{"compound": "tetragonal AgBa₂", "space_group": "I4/mcm", "system": "on the lattice of Ca2Ag", "method": "vdW-DF3-opt1", "lowest ω_opt(Γ) (< 0 if imaginary) [cm^-1]": -37.32}
{"compound": "La3Y3InGa2Ge3", "space_group": "C2", "system": "+3% biaxial strain in the (001) plane", "method": "PET-OMat-S (machine-learned potential)", "lowest ω_opt(Γ) (< 0 if imaginary) [cm^-1]": 62.76}
{"compound": "monoclinic AlBrI₂", "space_group": "Cm", "method": "r2SCAN+D3(BJ)", "lowest ω_opt(Γ) (< 0 if imaginary) [cm^-1]": 37.04}
{"compound": "hexagonal Hf₂TiB₆", "space_group": "P6/mmm", "method": "GGA-PBEsol", "lowest ω_opt(Γ) (< 0 if imaginary) [cm^-1]": 194.4, "basal-plane resistivity due to electron-phonon scattering at 300 K [μΩ·cm]": 5.282, "c-axis electron-phonon resistivity at 300 K [μΩ·cm]": 6.604, "λ": 0.115, "electron mean free path (EMFP) at 300 K [nm]": 42.33}
{"compound": "Hf5ZrGa2N2", "space_group": "Amm2", "method": "PET-MAD-S 1.6 (machine-learned potential)", "lowest ω_opt(Γ) (< 0 if imaginary) [cm^-1]": 76.74}
{"compound": "BaCu2O3", "space_group": "Cmmm", "method": "HSE12", "lowest ω_opt(Γ) (< 0 if imaginary) [cm^-1]": 112.2}
{"compound": "monoclinic Al₂Se₅", "space_group": "C2/m", "system": "-3% uniaxial strain along [010]", "method": "rVV10", "lowest ω_opt(Γ) (< 0 if imaginary) [cm^-1]": 41.68}
{"compound": "orthorhombic ZnPb₂S₃", "space_group": "Immm", "method": "MACE-MPA-0 (machine-learned potential)", "lowest ω_opt(Γ) (< 0 if imaginary) [cm^-1]": -142.4}